Calculated properties

We ran HSEsol on Si5C (P-6m2) (-1% uniaxial strain along [1-100]) and found that its electronic DOS in a window of about ±0.4 eV centered on the Fermi energy is 0.075 states/eV per atom, its strain energy Es is 0.988 meV per atom and its applied uniaxial stress (σ > 0 for tension) is -1.826 GPa.

We ran AM05 on ZrRu6Si4 (P-6m2, #187) and found that its electronic DOS in a window of about ±0.4 eV centered on the Fermi energy is 0.849 states/eV per atom.